First-principles data

compound  space group  case  method  E_vac − E_VBM [eV]  experimental value
ordered Si0.5Ge0.5C  -  2D slab  DFT (LDA)  5.04  -
Cd2AsBr  P3m1  (11-20) slab, slab thickness = 4.2 Å  DFT (PBE)  5.28  -
quartz (SiO2)  P3_121  (10-10) slab, slab thickness = 10.0 Å  HSE06+D3(BJ)  9.16  SiO2 (amorphous): ionisation energy = 9.4 eV
BiSb3Se4Te2  Pm  2D slab, number of layers: 2  PBEsol+D3  5.18  -